{"compound": "nickel zinc boride Ni4ZnB", "space_group": "No. 71", "method": "DFT-r2SCAN", "formation energy [eV/atom]": -0.2}
{"compound": "intermetallic Y2Zr3Ni2", "space_group": "No. 12", "method": "DFT-r2SCAN", "formation energy [eV/atom]": -0.2}